Calculated properties

subsurface interstitial P under the Si-terminated TaSi2(10-12) surface, 1.0 P atoms/nm², most stable site 2.15 to 4.3 Å deep by rev-vdW-DF2 (remark: metastable, as a structure with a displaced host atom lies over 1 eV lower) -> vertical position of P above the clean surface's outermost atoms -3.88 Å, shortest P–Si distance 2.18 Å, shortest P–Ta distance 2.26 Å, Bader charge of the phosphorus atom -1.47 e